Q: What does r2SCAN+rVV10 give for monolayer AgAlP2S6 with a CuInP2S6-type structure (upward-pointing dipole, relaxed from a polar starting structure) (remark: this method missed its lab check; it has no polar well)?
A: The height of the mobile cation above the layer's middle is 0.004 Å.